Calculated properties

LaMg2H7 (P41212)
functional: r²SCAN
phonon frequency ω of the mode with the highest Raman intensity: 615 cm-1
% of total integrated Raman intensity in the dominant peak: 19
scattering efficiency of the strongest Raman-active phonon: 230 ×10⁻⁹ per cm per sr
spectrally integrated Raman efficiency (all bands): 1200 ×10⁻⁹ per cm per sr
directionally averaged high-frequency permittivity: 5.47

CaIn2P2 (P63/mmc, No. 194)
functional: r²SCAN
phonon frequency ω of the mode with the highest Raman intensity: 163 cm-1
% of total integrated Raman intensity in the dominant peak: 76
scattering efficiency of the strongest Raman-active phonon: 3400 ×10⁻⁹ per cm per sr
spectrally integrated Raman efficiency (all bands): 4500 ×10⁻⁹ per cm per sr
directionally averaged high-frequency permittivity: 10.13